First-principles data

compound	space group	case	method	remark	result
Mn at the Σ3 (112)[1-10] symmetric tilt grain boundary (coherent twin) in bcc Mo	-	substituting for Mo, 2.74 solute atoms per nm²	LDA + Landauer transport	the same calculation in r2SCAN missed its lab check on pure metals' clean boundaries; the functionals differ widely on the added resistance; what a magnetic solute adds depends strongly on the functional; the functionals differ on the solute's moment; may not be converged	spin-resolved specific resistance (spin up) 1.49 fΩ m²; spin-down areal resistance 1.29 fΩ m²
ruthenium (0001) surface (hcp) with one tantalum adatom in each surface cell	-	101 Å² surface supercell	r²SCAN	not checked against measurements	share of surface-reflected electrons that conserve k∥ 0.57; electron band-switching probability on reflection 0.35
amorphous InGaZnO₄ with a low mass density of 4.75 g cm⁻³	-	In atom (with a share of the trapped electrons; neighbours O at 2.12, 2.13, 2.25, 2.28 and 2.37 Å; nearest metal In at 2.80 Å; 2.38 Å from the defect) at an O vacancy holding one H (charge -1; as H on metal; the missing O was bonded to 2 In and 1 Zn; nearest metals In at 1.4 Å, In at 2.4 Å, Zn at 2.6 Å, Ga at 3.1 Å and In at 3.7 Å)	r2SCAN ΔSCF	not checked against measurements; a learned potential made the glass; metals trap two of the electrons, and in HSE06 such forms are almost never as stable as charge +1; without the cell's charged background, about 0.2 eV higher per unit of positive charge	indium 3d core-level binding energy minus its mean value in the film without defects -0.30 eV
gas-phase dissociative electron attachment e⁻ + TeH(SMe) → TeH + SMe⁻	-	-	CCSD(T)//ωB97X-D3(BJ)	not checked against measurements	thermodynamic threshold (T = 0 K) 0.22 eV
a-Al₂O₃ with a surface OH coverage of 7.2 per nm²	-	reaction O-H* + AlMe2(OiPr) → O-AlMe(OiPr)* + CH4 (AlMe2(OiPr) = isopropoxodimethylaluminium) at a full inhibitor layer of (dimethylamino)trimethylsilane (bound by SiMe3(NMe2) + H* → SiC3H9* + C2H7N; 2.7 per nm²), 1.11 nm² supercell	r2SCAN+rVV10	not checked against measurements; one patch of a glass that a learned potential made; the slab has a lower form	transition-state energy referenced to the reactants at infinite separation -0.11 eV; energy barrier with respect to the adsorbed state 1.21 eV; inhibitor-induced shift in transition-state energy (inhibited minus uninhibited surface, each at its best site) 1.79 eV; reaction energy from the separated reactants to the adsorbed products -2.28 eV; reaction energy to the fully separated products, referenced to the separated reactants -2.13 eV
zinc-blende SiC (3C, F-43m) with 3.12% B substitution on the C sublattice (1.5×10²¹ dopants/cm³)	-	periodic dopants in charge state q = 0, undoped lattice parameters from r2SCAN, w/o SOC	r²SCAN	not checked against measurements	rms hole–impurity matrix element times supercell volume at momentum transfer 0.72 Å⁻¹, 0.16 eV from the band edge 76 eV Å³
diamond cubic Si	Fd-3m	C on Si's site next to interstitial F, in its lowest form at each charge	DD-r2SCAN	-	lowest eigenvalue of the elastic dipole tensor in charge state +1, with the Fermi level at the VBM (positive for lattice expansion) -12.0 eV; intermediate principal component of the defect elastic dipole in charge state +1, Fermi energy at the valence-band maximum, positive for a defect that expands the host -11.2 eV; largest eigenvalue of the defect force-dipole tensor at charge +1, with the Fermi level at the valence band edge (positive when the defect expands the lattice) 0.8 eV
monoclinic Ga₂O₃	-	platinum dopant on a gallium site (PtGa), 4i lattice site, nearest-neighbour shell of 6 O atoms, mean separation 2.00 Å	HSE	-	nearest-neighbour distance d_NN of Pt (neighbour: O), charge -1 2.01 angstrom; displacement of Pt from the lattice site in charge state -1 0.07 angstrom